{"compound": "the gas-phase dissociative ionization e⁻ + IrI(CO) → IrI + CO⁺ + 2 e⁻", "method": "r2SCAN-D4//ωB97X-D3(BJ)", "remark": "not checked against measurements; a ground state's spin is unsure", "thermochemical threshold energy at 0 K [eV]": 16.66}
{"compound": "gas-phase dissociative electron attachment e⁻ + SnCl3(NEtMe) → SnCl2(NEtMe) + Cl⁻", "method": "B2GP-PLYP-D3(BJ)//ωB97X-D3(BJ)", "remark": "not checked against measurements", "thermochemical threshold energy at 0 K [eV]": -0.29}